Computed values

crystal, case, method, remark, core-level C 1s binding-energy shift (relative to C bonded to H and 2 C in gaseous Hthd) [eV]
amorphous SiO2 with 4.1 Si-CH3 per nm², "C atom (in C11H20O2; bonded to H and 2 C) of reacted 2,2,6,6-tetramethyl-3,5-heptanedione (enol) (turned into C12H23O2 (with CH3 from the slab, on Si)), coverage 0.34 per nm²", HSE06 ΔSCF on r²SCAN+rVV10 geometries, "not checked against measurements; one small patch, and a learned potential made the glass; other products may be lower", -1.23